First-principles data

Task: estimate the r²SCAN result for La3Pd4Ga4 (space group Immm).
Answer: crystallographic density D_x 7.849 g/cm3, average nearest-neighbor distance 2.724 Å, cell parameter a 4.160 Å, length of lattice vector b 4.426 Å, lattice parameter c 25.77 Å and mean first-shell distance ⟨R⟩ for the Ga site 2.540 Å

Task: estimate the optB88-vdW result for NbMo2PtTe8 (space group P2/m).
Answer: density of states within about 0.4 eV of the Fermi energy 0.805 states/eV per atom

Q: What does GGA-PBEsol give for Ti2Co8NiGa (space group P3m1)?
A: The crystallographic density D_x is 8.396 g/cm3, the average nearest-neighbor distance is 2.379 Å, the cell parameter a is 4.607 Å, the lattice parameter c is 7.485 Å and the mean distance between the titanium site and the 16 closest atoms is 2.743 Å.

Task: estimate the HSE result for LaLuGeN2O2 (space group P3m1).
Answer: CBM effective mass 0.54 m_e